{"formula": "gas-phase negative ion formation via e⁻ + WOBr2 → WBr2⁻ + O", "xc": "PBE0-D3(BJ)//ωB97X-D3(BJ)", "remark": "not checked against measurements; a ground state's spin is unsure", "thermochemical threshold energy at 0 K [eV]": 5.43}
{"formula": "the gas-phase dissociative ionization e⁻ + ZrF4(NMe3) → ZrF4 + NMe3⁺ + 2 e⁻", "xc": "B2GP-PLYP-D3(BJ)//ωB97X-D3(BJ)", "remark": "not checked against measurements", "thermochemical threshold energy at 0 K [eV]": 8.95}
{"formula": "gas-phase ion-pair formation e⁻ + InHMeCl → InHCl⁺ + CH3⁻ + e⁻", "xc": "CCSD(T)//ωB97X-D3(BJ)", "remark": "not checked against measurements", "thermochemical threshold energy at 0 K [eV]": 10.04}
{"formula": "dissociative electron ionisation of isolated Ru(CO)(NH3) (products: Ru(NH3), CO⁺, 2 e⁻)", "xc": "B2GP-PLYP-D3(BJ)//ωB97X-D3(BJ)", "remark": "not checked against measurements; a ground state's spin is unsure", "thermochemical threshold energy at 0 K [eV]": 17.09}
{"formula": "dissociative ionization of gas-phase CoOCl2 by electron impact to give CoCl2⁺ + O + 2e⁻", "xc": "PBE0-D3(BJ)//ωB97X-D3(BJ)", "remark": "not checked against measurements", "thermochemical threshold energy at 0 K [eV]": 12.06}
{"formula": "the gas-phase dissociative ionization e⁻ + PtOBr → PtBr + O⁺ + 2 e⁻", "xc": "CCSD(T)//ωB97X-D3(BJ)", "remark": "not checked against measurements; a large triples correction; a ground state's spin is unsure", "thermochemical threshold energy at 0 K [eV]": 17.49}
{"formula": "the gas-phase dissociative ionization e⁻ + SiMe2(NEtMe) → SiMe(NEtMe) + CH3⁺ + 2 e⁻", "xc": "CCSD(T)//ωB97X-D3(BJ)", "remark": "not checked against measurements", "thermochemical threshold energy at 0 K [eV]": 11.79}
{"formula": "gas-phase negative ion formation via e⁻ + SiClBr2 → SiBr2⁻ + Cl", "xc": "PBE0-D3(BJ)//ωB97X-D3(BJ)", "remark": "not checked against measurements", "thermochemical threshold energy at 0 K [eV]": 1.46}
{"formula": "gas-phase dissociative electron attachment e⁻ + TiCpMe → TiCp + CH3⁻", "xc": "PBE0-D3(BJ)//ωB97X-D3(BJ)", "remark": "not checked against measurements; a ground state's spin is unsure", "thermochemical threshold energy at 0 K [eV]": 2.98}
{"formula": "gas-phase dissociative electron attachment e⁻ + MnMe2 → MnMe + CH3⁻", "xc": "r2SCAN-D4//ωB97X-D3(BJ)", "remark": "not checked against measurements; a ground state's spin is unsure", "thermochemical threshold energy at 0 K [eV]": 2.69}
{"formula": "gas-phase dissociative electron attachment e⁻ + Hacnac → CH3NHC(CH2)CHC(O)CH3 + H⁻", "case": "parent molecule: 4-methylamino-3-penten-2-one", "xc": "ωB97M-V//ωB97X-D3(BJ)", "remark": "not checked against measurements", "thermochemical threshold energy at 0 K [eV]": 3.11}
{"formula": "the gas-phase dissociative electron attachment e⁻ + RhS → Rh⁻ + S", "xc": "CCSD(T)//ωB97X-D3(BJ)", "remark": "not checked against measurements; some of this molecule's thresholds have a large triples correction; an atom's spin-orbit lowering may be too small", "thermochemical threshold energy at 0 K [eV]": 2.41}